Computed values

We ran TM on Ta2Mo4BC3 [Amm2] (remark: doubtful: the cell and its end members may not have kept one structure) and found that its mixing energy relative to TaMo2B2 and TaMo2C2 in the P4/mbm structure is 26.40 meV atom⁻¹. We ran DFT-PBEsol on B3CMo4Ta2 [Amm2, orthorhombic] (remark: doubtful: the cell and its end members may not have kept one structure) and found that its mixing energy relative to TaMo2B2 and TaMo2C2 in the P4/mbm structure is 36.27 meV atom⁻¹.